Computed values

amorphous InGaZnO4, O atom (bonded to 2 In, 1 Ga and 1 Zn; 3.21 Å from the defect) at interstitial H (charge -1; as a hydroxyl; nearest metals Ga at 2.4 Å, Ga at 2.5 Å, Ga at 2.7 Å, In at 2.8 Å and Ga at 2.9 Å)
functional: r2SCAN
remark: not checked against measurements; a learned potential made the glass; it may ionize in a larger cell; metals trap two of the electrons, and in HSE06 such forms are almost never as stable as charge +1; without the cell's charged background, about 0.2 eV higher per unit of positive charge; with the core hole its sign may differ
O 1s binding energy shift in the initial-state approximation, relative to the O mean in the pristine film: -0.14 eV
O 1s BE shift (initial state only, same atom, defective minus pristine): 0.19 eV